Calculated properties

rev-vdW-DF2 predicts that Al(CH3)2ClI adsorbed on Al/Cu-terminated θ-CuAl2(101) has an adsorbate net charge from Bader charge analysis of -0.76 e, an adsorbate-induced work function change, one adsorbate per 1.41 nm² of -0.23 eV and a highest adsorbate normal-mode frequency (harmonic approximation) of 3017 cm^-1.
rev-vdW-DF2 gives (CH3)3CNH2 adsorbed on Ru(0001) precovered with 2.9 tmm per nm² (1.02 nm² cell, tmm: trimethylenemethane) an adsorbate net charge from Bader charge analysis of 0.01 e, an adsorption-induced work function change of -0.36 eV and a highest adsorbate normal-mode frequency (harmonic approximation) of 3416 cm^-1.
r²SCAN+rVV10 predicts that Si2H6 on the clean rutile TiO2(110) surface (associative (non-dissociative) adsorption at 0.87 nm⁻²) (remark: at best metastable, as a reacted form is lower in r2SCAN+rVV10; some Bader basins are ill defined) has a Q_Bader(adsorbate), net of 0.07 e.
rev-vdW-DF2 gives Al(CH3)2Cl adsorbed on (111)-oriented, Al/Sc-terminated Al3Sc after prior adsorption of 8.6 CH3 per nm² (supercell area of 1.16 nm²) an adsorbate net charge from Bader charge analysis of -0.03 e, an adsorption-induced work function change of 0.33 eV and a highest adsorbate normal-mode frequency (harmonic approximation) of 3009 cm^-1.
rev-vdW-DF2 gives CHCHCHCC adsorbed on Ir(100) an adsorbate net charge from Bader charge analysis of -0.68 e, an adsorbate-induced work function change, one adsorbate per 1.19 nm² of -0.62 eV and a highest adsorbate normal-mode frequency (harmonic approximation) of 3039 cm^-1.
rev-vdW-DF2 gives SiH4 adsorbed on Si-terminated MnP-type RhSi(011) (axes b < a < c) precovered with 12.6 Si per nm² (supercell area of 1.58 nm²) (remark: the search may have missed a lower arrangement of the layer) an adsorbate net charge from Bader charge analysis of -0.03 e, an adsorption-induced work function change of -0.01 eV and a highest adsorbate normal-mode frequency (harmonic approximation) of 2168 cm^-1.
rev-vdW-DF2 predicts that Si2Cl6/Si-terminated TaSi2(10-12) with an Cl precoverage of 7.9 nm⁻² (supercell area of 1.53 nm²) (remark: the surface itself rearranges; the layer rearranges into a lower form than its reference; an adsorbed state may be short-lived; may include a further rebuilding of the surface) has an adsorbate net charge from Bader charge analysis of 0.00 e, an adsorption-induced work function change of -0.02 eV and a highest adsorbate normal-mode frequency (harmonic approximation) of 594 cm^-1.
rev-vdW-DF2 predicts that CHCCHCC adsorbed on (110)-oriented, Al/Co-terminated CoAl after prior adsorption of 5.5 AlCl per nm² (supercell area of 0.91 nm²) (remark: an adsorbed state may be short-lived) has an adsorbate net charge from Bader charge analysis of -2.29 e, an adsorption-induced work function change of 0.08 eV and a highest adsorbate normal-mode frequency (harmonic approximation) of 3054 cm^-1.
rev-vdW-DF2 predicts that Ru(cyclo[CH2CHCHCHCHCH]) adsorbed on Ru/Si-terminated CsCl-type RuSi(110) precovered with 14.4 Si per nm² (0.97 nm² cell) has an adsorbate net charge from Bader charge analysis of -0.37 e, an adsorption-induced work function change of -0.67 eV and a highest adsorbate normal-mode frequency (harmonic approximation) of 3101 cm^-1.
rev-vdW-DF2 gives atomic Cl adsorbed on Al-terminated Al3Ti(110) precovered with 5.7 Al(CH3) per nm² (1.4 nm² cell) (remark: an adsorbed state may be short-lived; the layer has a lower arrangement that the search missed; the search may have missed a lower arrangement of the layer) an adsorbate net charge from Bader charge analysis of -0.86 e, an adsorption-induced work function change of 0.15 eV and a highest adsorbate normal-mode frequency (harmonic approximation) of 214 cm^-1.
rev-vdW-DF2 gives COOH on CH2CHCH2/Mo(321) at a precoverage of 2.7 CH2CHCH2/nm² (supercell area of 1.11 nm²) an adsorbate net charge from Bader charge analysis of -1.06 e, an adsorption-induced work function change of -0.04 eV and a highest adsorbate normal-mode frequency (harmonic approximation) of 3519 cm^-1.
rev-vdW-DF2 gives SiCl/Si-terminated Mo3Si(110) with an F precoverage of 14.8 nm⁻² (supercell area of 1.35 nm²) (remark: the surface itself rearranges; the layer rearranges into a higher form than its reference, and a lower one may exist; the layer has a lower arrangement that the search missed; may include a further rebuilding of the surface) an adsorbate net charge from Bader charge analysis of 0.14 e, an adsorption-induced work function change of -0.21 eV and a highest adsorbate normal-mode frequency (harmonic approximation) of 613 cm^-1.